First-principles data

According to r²SCAN, SrCa3Cu (space group Pm-3m) has an absorption cross section per unit volume of a small sphere in water from 400 to 700 nm of 63 μm²/μm³ and an absorption cross section per unit volume of a small sphere in water from 700 to 1350 nm of 6.4 μm²/μm³.

At the r²SCAN level, MgNi₄Sc₃ (space group R3̄m, #166) (remark: metallic, and in good metals electrons carry most of the heat) shows a bulk modulus divided by modulus of rigidity of 2.36, a longitudinal sound velocity of 5.67 km/s, a shear-wave speed cs of 2.95 km/s, a Debye sound velocity vD of 3.30 km/s, a θ_Debye of 397 K and a lower limit of lattice thermal conductivity of 1.1 W/(m·K).